Simulation summary

According to HISS, two H at a single O vacancy site in InGaZnO₄ in the amorphous phase (averaged across sites) (remark: a learned potential made the glass; not checked against measurements; some of its traps are shallow in r2SCAN, and may ionise in a larger cell) has an E_CBM - E(+2/0) of -0.22 eV and a (+2/0) charge transition level below the conduction band minimum, after any downhill hop in each charge state of -0.17 eV.